Calculated properties

## ZrSSe/SnSe₂ heterobilayer (top/bottom) in AbC/CaB stacking, upper layer Se-Zr-S bottom to top, sites lettered from the bottom, anions in capitals, strained to a common lattice
HSE06-D3(BJ) on r2SCAN+rVV10 geometries results
remark: not checked against measurements; sensitive to the layer spacing, which this method didn't relax
total energy referenced to the AbC AbC stacking order: 134.57 meV per unit cell

## monoclinic hafnium(IV) oxide in P2₁/c, Cu interstitial neighboring Si at the Hf position, charge +1, atom: Si with 5 O at 1.67 to 1.89 Å and 1 Cu at 2.34 Å, part of the defect
HSE06 ΔSCF on r2SCAN geometries results
remark: such values missed their lab check; the frozen core may make Si's shifts 10 to 20% too large
Si 2p binding energy minus that of silicon substituting for hafnium in charge state 0: 0.27 eV

## amorphous phase of In-Ga-Zn-O with 3:1:1 cation stoichiometry, O atom (neighbours Zn at 2.05 Å (which has 4 O), Zn at 2.08 Å (4 O), In at 2.10 Å (5 O), In at 2.16 Å (4 O); 2.46 Å from the defect) at an O vacancy (charge +2; the missing O was bonded to 3 In and 1 Zn; nearest metals In at 2.5 Å, In at 2.6 Å, Zn at 2.7 Å, In at 2.9 Å and In at 3.4 Å)
r2SCAN meta-GGA results
remark: such values missed their lab check; a learned potential made the glass
NQCC C_Q for ¹⁷O: 2.65 MHz
asymmetry parameter η of the electric field gradient tensor: 0.48

## the reaction TiCpCl3(g) + 3 Al(C2H5)3(g) → TiAl(s) + AlCp(g) + AlCl3(g) + 9 C2H4(g) + 9/2 H2(g)
CCSD(T) with measured sublimation enthalpies and rev-vdW-DF2's formation energy of the solid results
ΔrH(298 K): 8.19 eV